First-principles data

At the r2SCAN ΔSCF on r2SCAN+rVV10 geometries level, a surface Zr atom (bonded to 7 O, and to F of the adsorbate; 1.7 Å below the adsorbate-free surface's top heavy atom) beside intact adsorbed BF3 on hydroxylated monoclinic ZrO2(-111), with 4.5 bridging OH per nm² (coverage 0.75 per nm²) (remark: its lab check passed, but had no case like this; its calibration, in a metal, may not carry over; a bond of the surface opens; less sure for a transition metal in a compound) shows a core-level Zr 3d5/2 binding energy (from the vacuum level of the adsorbate-free surface, calibrated to one measured line) of 186.44 eV.